First-principles data

According to hybrid DFT (HSE06), Li on Mg's site next to N on O's site in MgO [Fm-3m] (charge +3, spin 1/2, about Cs symmetry, nucleus: Mg with 6 O at 1.97 to 2.15 Å and 1 N at 2.46 Å, 2.46 Å from the atom with the most spin) (remark: the isotropic part lacks core polarization) has a magnesium-25 hyperfine interaction along the principal axis of weakest coupling of -1.41 MHz, a ²⁵Mg principal hyperfine coupling constant of intermediate magnitude of -1.46 MHz and a magnesium-25 hyperfine interaction along the principal axis of strongest coupling of -2.58 MHz.
According to hybrid DFT (HSE06), a defect pair of a hafnium dopant on an aluminum site and a magnesium dopant on an aluminum site in theta-Al2O3 (charge +1, spin 1/2, on the Al site with 6 O at a mean 1.93 Å and the Al site with 6 O at a mean 1.93 Å, about C1 symmetry, nucleus: Mg with 6 O at 1.97 to 2.09 Å, part of the defect, 2.08 Å from the atom with the most spin) (remark: HSE06, which gave the structure, may spread the hole too far; the isotropic part lacks core polarization) has a magnesium-25 hyperfine interaction along the principal axis of weakest coupling of 1.44 MHz, a ²⁵Mg principal hyperfine coupling constant of intermediate magnitude of 2.23 MHz and a magnesium-25 hyperfine interaction along the principal axis of strongest coupling of 2.23 MHz.
According to hybrid DFT (HSE06), a defect pair of a carbon dopant on an oxygen site and a magnesium dopant on a hafnium site in ordered Hf0.5Zr0.5O2 [Pc] (polar orthorhombic phase, Hf and Zr in alternate (001) planes, charge -1, spin 1/2, on the O site with 2 Hf and 1 Zr at a mean 2.11 Å, about C1 symmetry, nucleus: Mg with 6 O at 1.96 to 2.44 Å and 1 C at 2.33 Å, part of the defect, 2.33 Å from the atom with the most spin) (remark: the isotropic part lacks core polarization) has a magnesium-25 hyperfine interaction along the principal axis of weakest coupling of 1.57 MHz, a ²⁵Mg principal hyperfine coupling constant of intermediate magnitude of 2.86 MHz and a magnesium-25 hyperfine interaction along the principal axis of strongest coupling of 3.15 MHz.
According to hybrid DFT (HSE06), a magnesium dopant on a silicon site in zinc-blende SiC (3C polytype, charge +1, spin 3/2, about Td symmetry, nucleus: Mg with 4 C at 2.13 Å, part of the defect, 2.13 Å from the atom with the most spin) (remark: the isotropic part lacks core polarization) has a magnesium-25 hyperfine interaction along the principal axis of weakest coupling of 12.0 MHz, a ²⁵Mg principal hyperfine coupling constant of intermediate magnitude of 12.0 MHz and a magnesium-25 hyperfine interaction along the principal axis of strongest coupling of 12.0 MHz.